Computed values

Compound & Case & Theory & Remark & Result \\
\hline
amorphous Ga-Zn oxide (Ga:Zn = 1:5) & O atom (neighbours Ga at 1.90 Å (which has 3 O), Zn at 2.00 Å (4 O), Zn at 2.00 Å (4 O), Zn at 2.03 Å (4 O); 2.86 Å from the defect) at an O vacancy holding one H (charge -1; as H on metal; the missing O was bonded to 1 Ga and 2 Zn; nearest metals Zn at 1.8 Å, Zn at 2.1 Å, Zn at 2.7 Å, Zn at 2.7 Å and Ga at 2.9 Å) & LAK on r2SCAN geometries & such values missed their lab check; a learned potential made the glass; metals trap two of the electrons, and in HSE06 such forms are almost never as stable as charge +1 & ¹⁷O quadrupole coupling C_Q (eQV_zz/h) -2.76 MHz; electric-field-gradient (EFG) asymmetry η 0.55 \\
Σ75 (7-51)[11-2] symmetric tilt grain boundary in CsCl-type NiAl & - & r2SCAN + Landauer transport & this method missed its lab check on pure metals' clean boundaries; may depend on the cell's size & resistance–area product (RA) 0.621 fΩ m²; R̄ 39.1 %; G/A (Landauer) 0.6289 ×10¹⁵ S/m² \\
decomposition of surface-bound H2 to 2 surface-bound hydrogen atoms on Mo(110) already carrying 7.1 F per nm² & supercell area of 1.12 nm² & harmonic transition-state theory on rev-vdW-DF2 & this method missed its lab check on clean surfaces' barriers; the layer rearranges into a higher form than its reference, and a lower one may exist; the saddle has no imaginary mode on a rigid slab; the saddle is mainly another motion than the bond's breaking & log10 of the forward rate constant in s⁻¹ at 200 °C 12.0; log10 of the forward rate constant in s⁻¹ at 300 °C 12.2; log10 of the forward rate constant in s⁻¹ at 400 °C 12.3 \\
Ga2O3 in the amorphous phase & O atom (neighbours Ga at 1.90 Å (which has 4 O), Ga at 2.00 Å (4 O), Ga at 2.12 Å (4 O), Ga at 2.14 Å (5 O); 2.28 Å from the defect) at an O vacancy (charge 0; the missing O was bonded to 3 Ga; nearest metals Ga at 1.5 Å, Ga at 1.7 Å, Ga at 2.0 Å, Ga at 2.8 Å and Ga at 3.1 Å) & LAK on r2SCAN geometries & such values missed their lab check; a learned potential made the glass & ¹⁷O quadrupole coupling C_Q (eQV_zz/h) -3.60 MHz; electric-field-gradient (EFG) asymmetry η 0.23 \\